{"formula": "shorted capacitor with Ta-ended TaN(111) electrodes on both sides of monoclinic (P21/c) Hf0.5Zr0.5O2 (001)", "case": "8 cation planes thick, ordered alloy, clamped to the polar phase's lattice, twofold axis a along the polar phase's long axis, rock-salt TaN strained to fit the film, abrupt single-domain model", "xc": "LDA on r2SCAN+rVV10 geometries", "remark": "not checked against measurements; a band edge may be pinned at the Fermi level; an electrode reconstructed in the reference capacitor", "interface and electrostatic-field part of the energy difference from the polar capacitor [J/m^2]": -0.02}